Computed values

We ran PET-OMAD-S (machine-learned potential) on HfZrC2 (R-3m) (-0.5% (0001) biaxial strain) and found that its volume is 12.4 Å³ per atom.
We ran MACE-MPA-0 (machine-learned potential) on TiNbO4 (Pmma) (under uniaxial strain of -2.25% in the [010] direction) and found that its volume is 18.5 Å³ per atom.